DFT results

r2SCAN+rVV10 run on Sb₂Te₃ (R3̄m), freestanding sheet, 3 layers finished: electron affinity = 4.28 eV
PET-OMat-S (machine-learned potential) run on AlGa₄InN₆ (Cmm2) (remark: doubtful: it includes the strain energy of another functional's geometry) finished: formation energy = -0.17 eV per atom